Calculated properties

GeLiPdSc (space group F4̄3m, no. 216) was studied in r2SCAN shifted to the HSE06 gap, where its refractive index at long wavelengths equals 4.26, its electronic permittivity equals 18.2, its refractive index at 589 nm equals 4.44, its onset of direct absorption at 1 per μm equals 1.29 eV, its theoretical onset above band gap equals 0.50 eV and its onset of direct absorption at 10 per μm equals 1.30 eV.
Within r2SCAN+rVV10, BiRh₂Te₃ (space group P3̄m1, no. 164) is found to have a permittivity at 633 nm (ε1) of -0.44 and a permittivity at 633 nm (ε2) of 20.